Computed values

Crystal	System	Theory	Remark	Average distance between the defect F atom and 2 neighboring Ga atoms [Å]
wurtzite GaN	phosphorus at the nitrogen position adjacent to interstitial fluorine (P$_{\mathrm{N}}$–F$_{\mathrm{i}}$), charge state -1, Cs symmetry	RPBE at r2SCAN's lattice	the structure may be metastable in r2SCAN	1.979